{"compound": "wurtzite Al0.75Sc0.25N alloyed with Zn and Zr at 8.33% and 8.33% of the cation sites, respectively", "system": "zero stress, one Al28Sc12Zr4Zn4N48 SQS supercell, best unconstrained minimum-energy path found for switching 48 f.u.", "method": "HSE06 on r²SCAN+rVV10 geometries", "calculated electronic band gap (at the transition state) [eV]": 2.79}